{"compound": "gas-phase dissociative ionization e⁻ + Mg(EtCp)F → MgF⁺ + EtCp + 2 e⁻", "method": "r2SCAN-D4//ωB97X-D3(BJ)", "remark": "not checked against measurements", "thermochemical threshold energy at 0 K [eV]": 11.17}